Simulation summary

Calculations on the bound H–vacancy pair, with the vacancy on the Nb site, in Nb4N3 (niobium nitride) (space group I4/mmm, tetragonal) (the lowest of the inequivalent Nb sites, H next to 5 Nb) with r2SCAN meta-GGA (remark: not checked against measurements) yield an interstitial H–vacancy binding energy without zero-point correction (positive = attractive) of 0.20 eV and a binding energy Eb between the vacancy and the H interstitial (zero-point vibrations included, positive if binding is favourable) of 0.21 eV.
With RPBE on rescaled r²SCAN geometries, we obtain for H trapped at a vacancy of Nb in NbB2 (space group P6/mmm) (H next to 1 B) (remark: not checked against measurements; the real crystal is probably full of vacancies, unlike this ideal one) an interstitial H–vacancy binding energy without zero-point correction (positive = attractive) of 1.07 eV and a trapping energy of interstitial hydrogen at the vacancy (positive if trapping is favourable, including r2SCAN zero-point energy) of 1.10 eV.